DFT results

[HSEsol] Pb3Zr2TiO9 (Pm), -2% (001) biaxial strain: calculated electronic band gap = 3.70 eV
[LDA] NaNbSe2 (P63/mmc), -2.4% (0001) biaxial strain: calculated electronic band gap = 0.39 eV
[PBE] Pb5SSe4 (R-3m): cell volume per atom = 29.4 Å³ per atom
[PET-OMat-S (machine-learned potential)] GaAl2P3 (Imm2): arithmetic mean of the Voigt and Reuss shear moduli = 48.24 GPa, Young's modulus E in the Hill approximation = 120.3 GPa